At the r²SCAN level, ThPb intermetallic [P6₃22, no. 182] shows a net magnetization of 0.00 μB/atom. At the GGA-PBE level, TbMg intermetallic [Pm3̄m, no. 221] (remark: 4f moments left out) shows a net magnetization of 0.00 μB/atom. According to HSE, zirconium(III) iodide (ZrI₃) [P6̄2m, no. 189] has a net magnetization of 0.00 μB/atom. According to r²SCAN, LaNi2Rh3H6 [P3m1] has a net magnetization of 0.00 μB/atom.